First-principles data

Calculations on Nb-doped α-Ga2O3 (R-3c) with 3.12% of the Ga sites substituted (1.3×10²¹ cm⁻³) (periodic array of neutral dopants, at the undoped r2SCAN lattice) with r²SCAN (remark: the same calculation in HSE06 missed its lab check; dopant states pin the Fermi level, so the carrier count is an estimate) yield a [m_opt(SOC) − m_opt(no SOC)]/m_opt(no SOC) for the rigid-band pristine host with the same number of electrons of 0.0 %.

With r²SCAN, we obtain for cubic SrTiO3 (Pm-3m) with Sb at 3.7% of the Ti positions and a dopant density of 6.2 × 10²⁰ /cm³ (periodic array of neutral dopants, at the undoped r2SCAN lattice) (remark: the same calculation in HSE06 missed its lab check; forms that distort the whole host were lower) a [m_opt(SOC) − m_opt(no SOC)]/m_opt(no SOC) for the rigid-band pristine host with the same number of electrons of 2 %.